DFT results

According to DFT (LDA), In10Al2AsPSb10 [P1] has a mixing energy relative to In₅AlPSb₅ and In₅AlAsSb₅ in the Cm structure of -0.205 meV atom⁻¹.